{"compound": "Mo3NiB3", "space_group": "Cmcm", "system": "r2SCAN structure, axes a < b < c", "method": "DFT (r2SCAN)", "ballistic conductance per unit area across the (111) plane [×10¹⁵ S/m²]": 0.503}